Calculated properties

r2SCAN run on hexagonal NbNi3 (space group P6_3/mmc) finished: calculated density = 9.281 g/cm3, average nearest-neighbor distance ⟨dNN⟩ = 2.498 Å, cell parameter a = 5.092 Å, lattice constant c = 4.287 Å, average distance between Nb and its 12 nearest neighbours = 2.583 Å
r2SCAN run on orthorhombic CdIr8Mg5Si2 (space group Amm2) finished: calculated density = 13.29 g/cm3, average nearest-neighbor distance ⟨dNN⟩ = 2.596 Å, cell parameter a = 6.045 Å, cell parameter along the b axis = 6.051 Å, lattice constant c = 12.49 Å, average distance between Cd and its 8 nearest neighbours = 2.733 Å
PBEsol run on trigonal BaBi2Sr2 (space group P-3m1) finished: calculated density = 5.904 g/cm3, average nearest-neighbor distance ⟨dNN⟩ = 3.437 Å, cell parameter a = 5.713 Å, average distance between Sr and its 11 nearest neighbours = 3.834 Å, average distance between Ba and its 11 nearest neighbours = 3.824 Å
HSE06 run on rhombohedral Cl12CsI2Rb (space group R-3m) finished: calculated density = 2.727 g/cm3, average nearest-neighbor distance ⟨dNN⟩ = 2.609 Å, cell parameter a = 10.32 Å, lattice constant c = 17.78 Å, average distance between Cs and its 12 nearest neighbours = 3.832 Å, average distance between Rb and its 12 nearest neighbours = 3.728 Å